DFT results

HfTaN2 in P-6m2, hexagonal (same cell size and shape as HfWN2) was studied in PBE, where its mean nearest-neighbour distance equals 2.234 Å and its mean distance between the tantalum site and the 6 closest atoms equals 2.216 Å.

Within PBE, MnFe5Ni6 in P4/mmm, tetragonal ((001)-plane biaxial strain: -2%) is found to have a magnetic moment of 1.45 μ_B/atom.

Within PET-OMat-S (machine-learned potential), MgMnSeTe in Pm, monoclinic (+2% axial strain in the [001] direction) is found to have an average volume per atom of 23.3 Å³/atom.

MoReSSe3 in P3m1, trigonal was studied in SCAN, where its calculated energy gap equals 0.00 eV.

Within PBEsol, ordered Ba0.5Sr0.5ZrSe3 in P-6m2, hexagonal (same cell size and shape as BaSrZr2S6) is found to have a N(E) within ~0.2 eV of EF of 0.276 states/eV per atom.

Within LDA, MnNi2Au in Pmm2, orthorhombic is found to have a calculated energy gap of 0.00 eV.

Within LDA, InAg7S4 in C2/m is found to have a lowest zone-centre optic mode frequency (negative when imaginary) of 33.05 cm-1.

Within r2SCAN, ordered Ge0.5Sn2.5N4 in F-43m, cubic is found to have a unit-cell edge length a of 8.918 Å, a ρ of 7.289 g/cm3, a mean nearest-neighbour distance of 2.056 Å, a distance from germanium to the closest atom in its first coordination shell of 1.969 Å and a maximum first-shell Ge–neighbour separation r_max of 1.969 Å.

GeSi2 in Imm2 was studied in LDA, where its calculated lowest direct bandgap equals 1.000 eV.

Within PET-MAD-S 1.6 (machine-learned potential), HfMoO5 in C2/m (Cm order with 86% unlike pairs) is found to have a modulus of rigidity (Hill average) of 38.86 GPa, a Young's modulus (Voigt–Reuss–Hill average) of 104.3 GPa, a highest phonon frequency at q = 0 for the cell used in the calculation of 956.4 cm-1 and a ΔE relative to the Pm configuration of -92.23 meV/atom.

A sheet of GaSe was studied in AM05, where its lowest zone-centre optic mode frequency (negative when imaginary) equals 51.81 cm-1.

PtPd2CoSi4 in Pm, monoclinic was studied in PBE (remark: doubtful: it includes the strain energy of another functional's geometry), where its E_f equals -0.57 eV per atom.